{"compound": "monoclinic HfO2(-111) hydroxylated to 2.3 bridged and 2.3 terminal OH groups/nm²", "system": "F atom (bonded to H, and to Hf of the surface; donating an H bond to O) of intact adsorbed HF, coverage 0.76 per nm²", "method": "r2SCAN ΔSCF on r2SCAN+rVV10 geometries", "remark": "not checked against measurements; at best metastable, as a reacted form is lower", "F 1s binding energy shift relative to F bonded to H in gas-phase HF [eV]": -2.59, "F 1s initial-state shift vs. H-bound F in HF(g) [eV]": 0.35, "electronic relaxation part of the fluorine 1s XPS shift, referenced to F attached to H in HF vapour [eV]": -2.94}
{"compound": "3.0×10²¹ cm⁻³ Sb-doped SiC (polytype 4H, P63mc, C-site dopant fraction 6.25%)", "system": "periodic array of neutral dopants, site beside 4 Si (hexagonal), at the undoped r2SCAN lattice, site symmetry 3m, no spin-orbit coupling", "method": "TASK on r2SCAN geometries", "remark": "not checked against measurements; another form is close in energy, and other methods may prefer it; the valence band edge is ill-defined", "calculated mean energy of the third-lowest majority-spin impurity band in the gap (above the valence band edge) [eV]": 1.81, "calculated bottom of the third-lowest majority-spin impurity band in the gap (above the valence band edge) [eV]": 1.59, "calculated top of the third-lowest majority-spin impurity band in the gap (above the valence band edge) [eV]": 2.20, "filling of the third-lowest majority-spin impurity band in the gap [%]": 82, "share on Sb of the third-lowest majority-spin impurity band in the gap [%]": 24, "share on Sb's neighbors of the third-lowest majority-spin impurity band in the gap [%]": 26}